Crystal  Symmetry  System  Theory  Remark  Result
rutile GeO2  P4_2/mnm, no. 136  Cu-for-Ge substitution (CuGe), charge +1, spin 2, about C2v symmetry, nucleus: Cu with 6 O at 1.90 to 1.98 Å, part of the defect and with the most spin  r²SCAN on HSE06 geometries  not a gapped ground state in this method  Voronoi spin population of the atom 1.070 electrons
iridium(111) carrying a quarter monolayer of oxygen in fcc hollows, (2×2)  -  band of the bend of CH bonded to two C, Ir and Pt (mixed with the rock of CH2 bonded to C and Ir; the 4th highest in wavenumber of 4 such; 2 modes per cell) at the reacting site after the step Pt(MeCp)Me3 → C9H15Pt* + H* (Pt(MeCp)Me3 dissociates at a C-H bond of the ring's methyl), 1.0 nm² per periodic cell  r²SCAN+rVV10  not checked against measurements; the product may have lower forms  integrated IR absorption intensity per cell, polarised along the surface normal 87 km/mol
4H-SiC  P6_3mc, no. 186  Nb-for-Si substitution (NbSi), 4H polytype, charge 0, spin 1/2, on the quasi-cubic site of Si, about C1 symmetry, nucleus: Si with 4 C at 1.86 to 1.89 Å, 3.21 Å from the atom with the most spin  HSE06 hybrid DFT  not fully relaxed; the isotropic part lacks core polarization  isotropic hyperfine constant a(²⁹Si) -52.6 MHz; anisotropic ²⁹Si hyperfine constant b (A∥ = a + 2b) -2.38 MHz
a-SiO2 with free OH at 1.4 per nm²  -  reaction Si(acnac)2* + Hacnac(g) → Si(acnac)3* + H* (on O) (acnac = 4-iminopent-2-en-2-olate) at a top Si atom (originally bonded to 4 O), 1.45 nm² slab cell  r²SCAN+rVV10  not checked against measurements; a state is an ion pair, not a neutral adsorbed molecule; a state may be metastable; another Si also takes a fifth neighbour, which the equation doesn't show; crowded by its periodic images; one patch of a glass that a learned potential made; the site is in a strained three-membered ring; the surface is metastable, as it has a lower form  reaction energy for uptake of the ligand -1.52 eV
amorphous In-Ga-Zn oxide (In:Ga:Zn = 2:3:1)  -  O atom (bonded to 2 In and 1 Ga; 3.38 Å from the defect) at interstitial H (charge +1; as a hydroxyl; nearest metals Ga at 2.5 Å, In at 2.6 Å, In at 2.8 Å, In at 2.8 Å and In at 3.1 Å)  HSE06 on r²SCAN geometries  such values missed their lab check; a learned potential made the glass  nuclear quadrupole coupling constant C_Q of ¹⁷O 5.53 MHz
gaseous WO2(NEt2)2  -  name: bis(diethylamido)dioxotungsten  binary-encounter-Bethe (BEB) theory on Hartree-Fock orbitals with an ωB97M-V threshold  not checked against measurements  ⟨σ_ion v⟩ for Maxwellian electrons at kT_e = 2 eV 5.3e-16 m³/s; ⟨σ_ion v⟩ for Maxwellian electrons at kT_e = 3 eV 4.3e-15 m³/s; ⟨σ_ion v⟩ for Maxwellian electrons at kT_e = 5 eV 3.1e-14 m³/s; ⟨σ_ion v⟩ for Maxwellian electrons at kT_e = 10 eV 1.8e-13 m³/s
Mo→Al substitution (Mo in place of Al) at the Σ3 (111)[1-10] symmetric tilt GB in CsCl-structure IrAl  -  0.62 nm² per solute atom  DFT (PBEsol)  not checked against measurements  segregation energy at the most stable site, relative to a substitutional site in bulk IrAl (negative = favorable segregation) -2.47 eV
substitutional H at the Al site 5.5 Å below the Al-terminated γ-TiAl(110) surface  -  indices of the four-atom cell, H sits at the side of the vacancy, whose formation is included  r²SCAN+rVV10 on rescaled rev-vdW-DF2 geometries  the same calculation in rev-vdW-DF2 missed its lab check on pure metals; the slab may have a lower magnetic state  substitution energy E_sub, H on Al site, μ_H = ½ μ(H2, gas), μ_Al = μ(bulk Al) 2.22 eV
atomic Al adsorbed on Al-terminated Al3Ta(110) precovered with 17.2 Al per nm²  -  slab cell with a surface area of 1.4 nm²  rev-vdW-DF2  -  nearest-neighbour distance from adsorbate Al to surface Al 2.75 Å
As dangling bond (backed by two Ga and one In) with S in place of the As near the interface of Al2O3 on In0.5Ga0.5As(110)  -  0.6 Å below interface 1 on the In0.5Ga0.5As side, top Al2O3/In0.5Ga0.5As(110) interface  TASK  one site in one model; one charge is only metastable; the carrier is trapped on other atoms nearby; the same calculation in HSE06 missed its lab check  E_t − E_v (+1/0), In0.5Ga0.5As -0.32 eV
Si on C's site near the interface of Al2O3 on 4H-SiC(0001)  -  5.8 Å into the 4H-SiC from interface 2, the C face, (000-1), of 4H-SiC against Al2O3, at a site bonded to 4 Si  HSE06 hybrid DFT  one site in one model; this method missed its lab check  Fermi-contact term A_iso for Si-29, atom of highest spin density, q = +1 -3.3 MHz
gaseous SbCl2(NHtBu)  -  name: (tert-butylamido)dichloroantimony  binary-encounter-Bethe (BEB) theory on G0W0 levels//ωB97X-D3(BJ)  not checked against measurements  electron ionization (EI) cross-section peak energy 69 eV
bare (111)-oriented copper surface  -  I atom (bonded to 3 Cu of the surface; one of 3 alike) of reacted InI3 (split into In (on Cu) and 3 × I (on Cu)), coverage 1.14 × 10¹⁴ cm⁻²  r²SCAN on r²SCAN+rVV10 geometries  other products may be lower  Bader atomic charge q(I) in the electronic ground state -0.35 e; Q_Bader of I (final state, incl. core-hole charge) 0.03 e; increase in the adsorbate's Bader electron population with the core hole (an overestimate of the charge transfer) 0.74; peak-to-peak variation of the initial-state iodine 3d5/2 shift among like atoms 0.05 eV
monoclinic HfO2  P21/c  C on O's site next to Ta on Hf's site, in its lowest form at each charge  DD-r²SCAN  not checked against measurements  (−1/−2) charge transition level above the VBM 6.03 eV; dε(-1/-2)/dP, referenced to the VBM 30 meV/GPa; d[E_C − ε(-1/-2)]/dP -22 meV/GPa
YAl3N4  Cm, no. 8  interstitial Ar (Ar_i), chemically ordered alloy  r2SCAN meta-GGA  the guest may have taken a host atom's site; this charge state isn't settled  nearest-neighbor Ar-Al distance (charge state +3) 2.72 Å
aqueous cleavage of the Ge-H bond of GeH3-H by OH⁻ with N(CH3)4⁺  -  associative reaction path, 1 M etchant as a preformed complex, 3 added explicit waters  PBE0-D3(BJ)/SMD//B3LYP-D4  this method missed its lab check; the vibrations don't confirm a saddle  Gibbs free energy change at 25 °C from the separated reactants to transition state 1 (Ge-O bond-forming step) 103.5 kJ mol⁻¹
bare Au(111)  -  reaction SiH2Cl2 → SiH2Cl* + Cl* (dissociative adsorption), 1.16 nm² cell  rev-vdW-DF2//r²SCAN+rVV10  r2SCAN+rVV10 missed its lab check on barriers; a lower path may exist  ΔE‡ (from the adsorbed state) 1.22 eV; saddle-point energy relative to the separated reactants 0.85 eV; reverse reaction barrier 0.73 eV; overall barrier height, largest energy difference between any state and a later, higher one 1.22 eV
one Ir atom replacing one Si atom 0.5 Å under the Si-terminated (112) face of WSi2 in its tetragonal form  -  -  RPBE on rescaled rev-vdW-DF2 geometries  the same calculation in rev-vdW-DF2 missed its lab check on pure metals  E_sub (Ir replacing Si, solid Ir and Si as references) -0.05 eV; segregation energy relative to the equivalent site 4.4 Å below the surface (negative if this site is favored) -2.27 eV
a regular Ge-Ge bond near the interface of GeO2 on Ge(001) (model 2)  -  0.0 Å into the Ge from interface 1, total charge 0, reaction: Ge-Ge + H2 → Ge-H + H-Ge  HSE06 + transition-state theory with a kT/h prefactor  one path at one site in one model; not checked against measurements  order of magnitude, log10(k/s⁻¹), of the forward rate with zero-point vibrational energy correction at 125 °C -14.2; order of magnitude, log10(k/s⁻¹), of the forward rate with zero-point vibrational energy correction at 400 °C -2.9; log10 of the backward rate constant in s⁻¹, including ZPE correction, at 125 °C -7.6; log10 of the backward rate constant in s⁻¹, including ZPE correction, at 400 °C 1.0
single Mo adatom at a close-packed step on the V(110) surface  -  -  RPBE  the adatom is metastable, as it's lower once it enters or rearranges the surface  step attachment energy at the ascending step edge, relative to the terrace (negative if bound to the step) -0.870 eV
tin cluster containing 4 atoms, supported on rhodium(111)  -  without surface reaction  RPBE  the same calculation in r2SCAN+rVV10 missed its lab check; the program warned about an electronic state  heaped or upright minus flat-lying energy difference 1.62 eV
TiB2  P6/mmm  Au migration by the interstitial mechanism  RPBE on r²SCAN geometries  not checked against measurements  migration barrier within the (001) plane 2.72 eV; upper limit on the migration energy for diffusion in all three dimensions 3.24 eV; relative energy of the true interstitial configuration, referenced to the most stable configuration with the atom on a host site 2.30 eV; interstitial migration energy E_m along a path that never takes a substitutional site 0.42 eV
MoP  P-6m2, no. 187  isolated 1.11 nm thick (0001) slab, 7 atomic planes, Mo termination on each side, ordered Cl adsorption on the top surface at 5.5 atoms nm⁻², [11-20] transport at 300 K  RPBE on rescaled r²SCAN geometries  not checked against measurements; the adsorbed atoms are so close that they probably repel and overlap  G_ball/W 7.92 G₀/nm; ballistic conductance per unit cross-sectional area 0.548 ×10¹⁵ S/m²; ballistic conductance per unit area relative to bulk 0.907; relative conductivity σ/σ_bulk (constant-τ approximation, same τ for both) 0.388; ballistic conductance normalized to the clean-film value in the same crystallographic direction 0.858
rearranged form of bare monoclinic ZrO2(001), after replacing 2.8 O per nm² by S  -  reaction O(surface) + 1/2 S2(g) → S(surface) + 1/2 O2(g), 1.07 nm² slab cell  RPBE//r²SCAN+rVV10  not checked against measurements  mean energy change of the reaction on going from zero to this coverage 1.55 eV